Calculated properties

PET-OMAD-S (machine-learned potential) gives a (001)-oriented surface of gold (Au) (6.1 Å film) a surface energy of 1.23 J/m2. When Au (fcc, Fm-3m) is measured, the mean surface energy is 1.4 J/m². DFT-PBE gives an AgCu2Sn2(100) slab [C2/m] (11.6 Å film) (remark: doubtful: it includes the strain energy of another functional's geometry) a surface energy of 0.60 J/m2. DFT-PBEsol gives the (110) surface of L10 NiFe [P4/mmm] (5.2 Å film) a surface energy of 2.75 J/m2. vdW-DF2 gives a LaCo2B2(100) slab [I4/mmm] (7.1 Å film) (remark: doubtful: it includes the strain energy of another functional's geometry) a surface energy of 2.03 J/m2. PET-OMAD-S (machine-learned potential) predicts that a (110)-oriented surface of niobium phosphide (NbP) [I41md] (4.7 Å film) has a surface energy of 2.27 J/m2. DFT-PBEsol predicts that the (111) surface of VPt3 [Pm-3m] (11.3 Å film) (remark: doubtful: it includes the strain energy of another functional's geometry) has a surface energy of 2.25 J/m2. LDA (VWN) gives the (111) surface of Co [Fm-3m] (16.0 Å film) (remark: doubtful: it includes the strain energy of another functional's geometry) a surface energy of 2.71 J/m2. Experimentally, Co (Fm-3m) has a mean surface energy of 1.95 J/m² (solid-vapour, near melting point). DFT-PBEsol predicts that a Co3Ni(110) slab [P4/mmm] (6.9 Å film) has a surface energy of 2.86 J/m2. PET-MAD-S 1.6 (machine-learned potential) predicts that the (110) surface of ZnTe [F-43m] (4.4 Å film) has a surface energy of 0.30 J/m2. Measurements on the (110) surface of ZnTe (F-43m) find a surface energy of 0.56 J/m² ((110) face, fracture energy, fracture experiments). DFT-PBEsol predicts that a Ca2SbCl(11-20) slab [P3m1] (9.2 Å film) has a surface energy of 0.50 J/m2. DFT (LDA) gives an ordered Ga0.5Al0.5N(110) slab [P4/mmm] (10.3 Å film) (remark: doubtful: it includes the strain energy of another functional's geometry) a surface energy of 1.55 J/m2. PET-OMat-S (machine-learned potential) gives the (001) surface of TiNiSi2 [Pmmn] (14.5 Å film) a surface energy of 0.98 J/m2. SevenNet-l3i5 (machine-learned potential) predicts that a rock-salt hafnium nitride(001) slab [Fm-3m] (13.5 Å film) has a surface energy of 1.40 J/m2. PET-MAD-S 1.6+D3(BJ) (machine-learned potential) predicts that a CsRbTiF6(11-20) slab [P3m1] (6.0 Å film) has a surface energy of 0.43 J/m2. DFT-PBEsol predicts that a LuHf2Zr(11-20) slab [P-6m2] (8.1 Å film) has a surface energy of 1.73 J/m2. DFT-PBE predicts that a Co2Cu(10-10) slab [P-3m1] (10.7 Å film) (remark: doubtful: it includes the strain energy of another functional's geometry) has a surface energy of 2.60 J/m2. DFT-PBEsol predicts that a rock-salt europium monoxide(110) slab (8.8 Å film) has a surface energy of 1.25 J/m2. DFT-PBE predicts that an Ir2B3(100) slab [C2/m] (5.2 Å film) has a surface energy of 1.63 J/m2. DFT-r2SCAN gives the (100) surface of SrCu2Sb2 [P4/nmm] (6.8 Å film) (remark: doubtful: it includes the strain energy of another functional's geometry) a surface energy of 0.61 J/m2. PBE+D3(BJ) predicts that the (010) surface of MgCdZn2O4 [Cm] (8.3 Å film) (remark: doubtful: it includes the strain energy of another functional's geometry) has a surface energy of 1.33 J/m2. DFT-PBEsol gives an ordered InP0.6Sb0.4(100) slab [Imm2] (8.6 Å film) a surface energy of 0.53 J/m2. DFT-PBEsol predicts that an AgCuIn2S4(100) slab [I-4] (5.6 Å film) has a surface energy of 0.78 J/m2. DFT-PBE predicts that the (101) surface of SrCo2As2 [I4/mmm] (11.3 Å film) has a surface energy of 0.88 J/m2. DFT (LDA) gives a Ta5VC6(100) slab [C2/m] (19.8 Å film) a surface energy of 1.72 J/m2. DFT-PBE predicts that a HfMoSi(100) slab [Pnma] (10.4 Å film) has a surface energy of 2.90 J/m2. PBE+U predicts that a huebnerite manganese tungstate(001) slab (5.0 Å film) (remark: doubtful: it includes the strain energy of another functional's geometry) has a surface energy of 0.76 J/m2. DFT-PBE gives an anti-rutile dititanium nitride(100) slab (9.8 Å film) (remark: doubtful: it includes the strain energy of another functional's geometry) a surface energy of 2.74 J/m2. SevenNet-0 (machine-learned potential) predicts that a Cs2FI(11-20) slab [R-3m] (4.8 Å film) has a surface energy of 0.05 J/m2. DFT-PBE predicts that a rock-salt yttrium arsenide(001) slab [Fm-3m] (8.7 Å film) has a surface energy of 0.66 J/m2. DFT-r2SCAN predicts that a L12 LaPd3(111) slab [Pm-3m] (7.2 Å film) (remark: doubtful: it includes the strain energy of another functional's geometry) has a surface energy of 1.20 J/m2. PET-OMAD-S (machine-learned potential) predicts that a (111)-oriented surface of calcium chloride (CaCl2) [Fm-3m] (11.5 Å film) has a surface energy of 0.18 J/m2. vdW-DF-C09 gives the (010) surface of BaSbCl [Cc] (5.3 Å film) (remark: doubtful: the cells may differ in a second way, such as a distortion that only some of them made, so their differences needn't come from the stated change) a surface energy of 0.06 J/m2.